CeCoSi2 (Cmcm) was studied in r²SCAN (remark: the magnetic order is undecided), where its total magnetic moment per atom equals 0.00 μ_B/atom.
Within r²SCAN, BeHgTe₂ (I4̄2d) is found to have a total magnetic moment per atom of 0.00 μ_B/atom.
Within HSE, LuKO₂ (R3̄m) is found to have a total magnetic moment per atom of 0.00 μ_B/atom.
Within HSE06+D3, MgLiSb (F4̄3m) is found to have a total magnetic moment per atom of 0.00 μ_B/atom.
Within GGA-PBEsol, γ-AlTi is found to have a total magnetic moment per atom of 0.00 μ_B/atom.
Within r²SCAN, L12 Al₃Lu (Pm3̄m) is found to have a total magnetic moment per atom of 0.00 μ_B/atom.
TaSr₂N₃ (C2/c) was studied in r2SCAN+rVV10, where its total magnetic moment per atom equals 0.00 μ_B/atom.
Within r²SCAN, BeTaB (P6̄m2) is found to have a total magnetic moment per atom of 0.00 μ_B/atom.
CaKP (P4/nmm) was studied in r²SCAN, where its total magnetic moment per atom equals 0.00 μ_B/atom.
elpasolite AlKCs₂F₆ was studied in r²SCAN, where its total magnetic moment per atom equals 0.00 μ_B/atom.
AgYSe₂ (R3m) was studied in r²SCAN, where its total magnetic moment per atom equals 0.00 μ_B/atom.
Within r²SCAN, ZrGeO₄ (I4₁/a) is found to have a total magnetic moment per atom of 0.00 μ_B/atom.
AgYS₂ (R3m) was studied in r²SCAN, where its total magnetic moment per atom equals 0.00 μ_B/atom.
D019 MoRh3 (P63/mmc) was studied in r²SCAN, where its total magnetic moment per atom equals 0.00 μ_B/atom.
tetragonal WCaO₄ was studied in r²SCAN, where its total magnetic moment per atom equals 0.00 μ_B/atom.
Within r²SCAN, cubic K2SiF6 (Fm-3m) is found to have a total magnetic moment per atom of 0.00 μ_B/atom.
Within r2SCAN+rVV10, ZnK₄As₂ (R3̄m) is found to have a total magnetic moment per atom of 0.00 μ_B/atom.
Cs2LiScI6 (Fm-3m) was studied in r2SCAN+rVV10, where its total magnetic moment per atom equals 0.00 μ_B/atom.
ZnIr₂B₂ (I4/mmm) was studied in r²SCAN, where its total magnetic moment per atom equals 0.00 μ_B/atom.
β-HfNBr (R-3m) was studied in r2SCAN+D4, where its total magnetic moment per atom equals 0.00 μ_B/atom.
NbLuBa₂O₆ (Fm3̄m) was studied in r²SCAN, where its total magnetic moment per atom equals 0.00 μ_B/atom.
Within HSE, K₂SeO₃ (P3̄) is found to have a total magnetic moment per atom of 0.00 μ_B/atom.
RhZrSb (F4̄3m) was studied in HSE06+D3, where its total magnetic moment per atom equals 0.00 μ_B/atom.
CdTl₂GeTe₄ (I4̄2m) was studied in r2SCAN+rVV10, where its total magnetic moment per atom equals 0.00 μ_B/atom.